{"compound": "Ta4NbC5", "system": "(100) film, about 9 Å thick ({211} on the underlying cubic axes), with Ti for the outermost Ta", "method": "r²SCAN", "DOS near E_F (about ±0.2 eV) [states/eV per atom]": 0.277, "spin polarisation in the vicinity of the Fermi level [%]": -25.53, "largest single-site spin moment (m_max) [μB]": 0.206}
{"compound": "Al2GaNb3N8", "space_group": "Pm", "method": "PBE", "mean atomic volume [Å³ per atom]": 14.0}
{"compound": "PdNi2(001) surface", "space_group": "C2/c", "system": "8.4 Å thick film", "method": "vdW-DF", "net magnetic moment μ [Bohr magnetons per atom]": 0.58}
{"compound": "FeCo3", "space_group": "P2/m", "method": "SevenNet-0 (machine-learned potential)", "remark": "without LO-TO splitting", "highest-frequency Γ mode without LO–TO splitting [cm^-1]": 301}
{"compound": "silver tantalate(11-20) surface", "space_group": "R-3c", "system": "10.9 Å thick film", "method": "LDA", "calculated bandgap [eV]": 1.73}
{"compound": "w-BN", "space_group": "P63mc", "system": "(11-20) surface, 7.7 Å film", "method": "SCAN", "ionization potential [eV]": 6.91}
{"compound": "Sr2SnTiO6", "space_group": "P4mm", "method": "PBE", "highest zone-center phonon frequency of the computed cell [cm^-1]": 763.6}
{"compound": "Al8Te4SeS3", "system": "two-dimensional (2D) nanosheet", "method": "LDA", "remark": "doubtful", "ionization potential [eV]": 5.11}
{"compound": "ordered Ta0.5Nb0.5As2(010) surface", "space_group": "Cm", "system": "8.4 Å thick film", "method": "PBEsol", "calculated bandgap [eV]": 0.00}
{"compound": "Nb2SeS3Br4", "space_group": "Cm", "method": "PBE+D3(BJ)", "m_h* (harmonic average over directions) [m₀]": 1.855, "arithmetic mean of the Voigt and Reuss shear moduli [GPa]": 15.73, "Young's modulus (Voigt–Reuss–Hill average) [GPa]": 39.35, "highest zone-center phonon frequency of the computed cell [cm^-1]": 574.8, "ΔE_mix vs. C2/m NbSe2Br2 and C2/m NbS2Br2 [meV atom⁻¹]": 4.355, "ν_VRH": 0.251}
{"compound": "chalcopyrite BeSnP2(110) surface", "system": "9.5 Å thick film", "method": "HSE06@PBE", "E_vac − E_CBM [eV]": 4.56}
{"compound": "AlB3P2As2(11-20) surface", "space_group": "R3m", "system": "6.8 Å thick film", "method": "LDA", "average nearest-neighbour interatomic distance [Å]": 1.984, "slab thickness between the outermost nuclei [Å]": 6.290, "minimum interatomic distance [Å]": 1.878}